DFT results

Ta$_2$PbS$_6$, isolated sheet
functional: GGA-PBEsol
density of states within about 0.2 eV of the Fermi energy: 0.304 states/eV per atom

NbMoN$_2$ (P-6m2)
functional: r2SCAN+rVV10
density of states within about 0.2 eV of the Fermi energy: 0.436 states/eV per atom
mean carrier speed at the Fermi energy: 4.952 10⁵ m/s

WN (P6$_3$/mmc)
functional: GGA-PBE
density of states within about 0.2 eV of the Fermi energy: 0.407 states/eV per atom
mean carrier speed at the Fermi energy: 7.963 10⁵ m/s
energy relative to the WC-type phase: -104.3 meV per atom
Voigt–Reuss–Hill shear modulus: 240.4 GPa
aggregate Young's modulus Y (VRH): 596.9 GPa
Poisson's ratio (Hill): 0.241
lab value: WN (phase not stated): Young's modulus 390 GPa (single crystal)

Cr$_3$Ga (Pm-3n)
functional: GGA-PBEsol
density of states within about 0.2 eV of the Fermi energy: 0.658 states/eV per atom

ZrN (P6$_3$/mmc), starting from the P-3m1 structure
functional: GGA-PBEsol
density of states within about 0.2 eV of the Fermi energy: 0.261 states/eV per atom
energy difference ΔE vs. the rock salt (B1) structure: 48.33 meV per atom

GeGa2Te4 (I-4m2), at 3 GPa
functional: GGA-PBEsol
density of states within about 0.2 eV of the Fermi energy: 0.545 states/eV per atom

Ta$_2$Nb$_3$C$_2$N$_3$ (Amm2), (001) in-plane biaxial strain of +2%
functional: GGA-PBE
density of states within about 0.2 eV of the Fermi energy: 0.516 states/eV per atom
strain-induced change in total energy: 17.75 meV per atom
average in-plane stress (tensile positive): 12.72 GPa

L12 PtNi3 (Pm-3m)
functional: GGA-PBEsol
remark: doubtful
density of states within about 0.2 eV of the Fermi energy: 1.683 states/eV per atom
mean carrier speed at the Fermi energy: 2.320 10⁵ m/s

CoPd (P-6m2), under uniaxial strain of -1.5% in the [0001] direction
functional: GGA-PBE
density of states within about 0.2 eV of the Fermi energy: 1.052 states/eV per atom
mean carrier speed at the Fermi energy: 3.254 10⁵ m/s
spin polarization near the Fermi level: -74.76 %
largest local magnetic moment (spin contribution): 2.041 Bohr magnetons
strain-induced change in total energy: 2.718 meV per atom
uniaxial stress (tension positive): -4.359 GPa
lab value: unstrained CoPd (phase not stated): ordered moment 2 μB (for Co, neutron diffraction)

SiTi (I-4m2), lattice parameters set to SiSn values
functional: optB86b-vdW
density of states within about 0.2 eV of the Fermi energy: 0.522 states/eV per atom
mean carrier speed at the Fermi energy: 2.964 10⁵ m/s

MoReTe$_4$ (P-6m2), external pressure of 4 GPa
functional: r2SCAN+rVV10
density of states within about 0.2 eV of the Fermi energy: 0.571 states/eV per atom

antiperovskite Co$_3$InN, lattice parameters set to Co$_3$CdN values
functional: revPBE
density of states within about 0.2 eV of the Fermi energy: 0.564 states/eV per atom
spin polarization near the Fermi level: -43.41 %
largest local magnetic moment (spin contribution): 0.981 Bohr magnetons

SbAs$_7$ (Pm), biaxially strained by +1.5% in the (100) plane, cell otherwise fixed
functional: PBE+D3
density of states within about 0.2 eV of the Fermi energy: 0.094 states/eV per atom

CuTe (Fm-3m)
functional: AM05
density of states within about 0.2 eV of the Fermi energy: 0.490 states/eV per atom
mean carrier speed at the Fermi energy: 9.576 10⁵ m/s

NbWS$_2$Te$_2$ (P-6m2), (0001) in-plane biaxial strain of -2.4%
functional: rev-vdW-DF2
density of states within about 0.2 eV of the Fermi energy: 0.613 states/eV per atom
strain-induced change in total energy: 13.87 meV per atom
average in-plane stress (tensile positive): -4.596 GPa

V$_4$TaC$_5$ (I4/mmm)
functional: GGA-PBE
density of states within about 0.2 eV of the Fermi energy: 0.536 states/eV per atom

Pt$_6$GeSi$_2$ (P-6), external pressure of 9 GPa
functional: TPSS
density of states within about 0.2 eV of the Fermi energy: 0.211 states/eV per atom

WMoSb$_2$I$_2$ (P-6m2)
functional: DFT-LDA
density of states within about 0.2 eV of the Fermi energy: 1.056 states/eV per atom

RbCu$_4$Te$_3$ (P4/mmm)
functional: r2SCAN meta-GGA
density of states within about 0.2 eV of the Fermi energy: 0.324 states/eV per atom

CdI2-type FeBr2 (P-3m1)
functional: GGA-PBE
density of states within about 0.2 eV of the Fermi energy: 0.872 states/eV per atom
mean carrier speed at the Fermi energy: 1.391 10⁵ m/s
spin polarization near the Fermi level: -100 %
largest local magnetic moment (spin contribution): 3.383 Bohr magnetons
lab value: ordered moment 4.4 μB (hexagonal, for Fe, neutron diffraction)

Re$_2$S$_3$Se, nanosheet
functional: DFT-LDA
density of states within about 0.2 eV of the Fermi energy: 0.294 states/eV per atom

rock-salt SnSb (Fm-3m), +2% uniaxial strain along [111]
functional: optB86b-vdW
remark: doubtful: the k-mesh, or the interpolation on it, may be too coarse
density of states within about 0.2 eV of the Fermi energy: 0.482 states/eV per atom
mean carrier speed at the Fermi energy: 13.01 10⁵ m/s

SbAlPAs (R3m)
functional: PBE+D3(BJ)
density of states within about 0.2 eV of the Fermi energy: 0.129 states/eV per atom

ordered Hf$_{0.5}$Ti$_{0.5}$Si (P2$_1$/m), biaxially strained by +3% in the (100) plane, cell otherwise fixed
functional: GGA-PBE
density of states within about 0.2 eV of the Fermi energy: 0.306 states/eV per atom
strain-induced change in total energy: 28.38 meV per atom
average in-plane stress (tensile positive): 9.064 GPa

HfZrTi2Si4 (Pmmm)
functional: WC
density of states within about 0.2 eV of the Fermi energy: 0.532 states/eV per atom

LaGa$_2$ (P6/mmm), (0001) in-plane biaxial strain of -0.75%
functional: r2SCAN meta-GGA
density of states within about 0.2 eV of the Fermi energy: 0.467 states/eV per atom
mean carrier speed at the Fermi energy: 5.216 10⁵ m/s
strain-induced change in total energy: 1.675 meV per atom
average in-plane stress (tensile positive): -1.449 GPa

Ti$_2$Zr$_2$MoC$_5$ (R3m), (0001) in-plane biaxial strain of -1.5%
functional: RPBE
density of states within about 0.2 eV of the Fermi energy: 0.229 states/eV per atom

C15 Mg2La (Fd-3m)
functional: MS2
density of states within about 0.2 eV of the Fermi energy: 0.884 states/eV per atom

VMoGe2Si2 (F222)
functional: GGA-PBEsol
density of states within about 0.2 eV of the Fermi energy: 0.558 states/eV per atom

NbPtS$_4$ (C2/m), external pressure of 1 GPa
functional: MS2
density of states within about 0.2 eV of the Fermi energy: 0.614 states/eV per atom

ZrSiSe$_4$ (Cmmm)
functional: r2SCAN+rVV10
density of states within about 0.2 eV of the Fermi energy: 0.148 states/eV per atom

Ge2SiC (Pmm2), at 3 GPa
functional: GFN1-xTB (tight binding)
density of states within about 0.2 eV of the Fermi energy: 0.299 states/eV per atom